First-principles data

Task: estimate the revTPSS result for La4Sb3 (I-43d).
Answer: calculated band gap Eg 0.00 eV
Measurements on it find a band gap of 0 eV (anti-Th3P4 type, a metal, no gap).